r2SCAN gives the complex formed by Al-site La and Al-site Ca in α-Al2O3 (R-3c, No. 167) (lowest-energy configuration for each charge state) (remark: not checked against measurements) a min eig(P_ij), elastic dipole tensor, q = -1, E_F − E_VBM = 0 (positive for expansion) of 24.4 eV, a middle eigenvalue of the elastic dipole tensor, charge state -1, E_F at the valence band maximum (positive for lattice expansion) of 58.0 eV and a largest principal value of the elastic dipole tensor in charge state -1 with the Fermi level at the VBM (positive for lattice expansion) of 61.4 eV.
r2SCAN gives the complex formed by Hf-site Ta and Hf-site La in ordered Hf0.5Zr0.5O2 (Pc, No. 7) (ordered alloy, lowest-energy configuration for each charge state) (remark: the spin is unsure; not checked against measurements) a min eig(P_ij), elastic dipole tensor, q = -2, E_F − E_VBM = 0 (positive for expansion) of 11.9 eV, a middle eigenvalue of the elastic dipole tensor, charge state -2, E_F at the valence band maximum (positive for lattice expansion) of 15.8 eV and a largest principal value of the elastic dipole tensor in charge state -2 with the Fermi level at the VBM (positive for lattice expansion) of 29.4 eV.
HSE06 gives the complex formed by a vacant Sc site and Sc-site Mg in cubic Sc2O3 (lowest-energy configuration for each charge state) (remark: the supercell may bias an open shell's anisotropy; not checked against measurements) a min eig(P_ij), elastic dipole tensor, q = -1, E_F − E_VBM = 0 (positive for expansion) of -5.0 eV, a middle eigenvalue of the elastic dipole tensor, charge state -1, E_F at the valence band maximum (positive for lattice expansion) of 6.1 eV and a largest principal value of the elastic dipole tensor in charge state -1 with the Fermi level at the VBM (positive for lattice expansion) of 7.6 eV.
r2SCAN predicts that the complex formed by In-site Ti and O-site C in bixbyite In2O3 (Ia-3, No. 206) (lowest-energy configuration for each charge state) (remark: not checked against measurements) has a min eig(P_ij), elastic dipole tensor, q = +1, E_F − E_VBM = 0 (positive for expansion) of -6.8 eV, a middle eigenvalue of the elastic dipole tensor, charge state +1, E_F at the valence band maximum (positive for lattice expansion) of -2.5 eV and a largest principal value of the elastic dipole tensor in charge state +1 with the Fermi level at the VBM (positive for lattice expansion) of 1.0 eV.